At the GW (G0W0@HSE06) level, In₂Ga₃AlAs₆ (space group No. 21) (+3% biaxial strain in the (001) plane) shows a theoretical bandgap energy of 0.89 eV.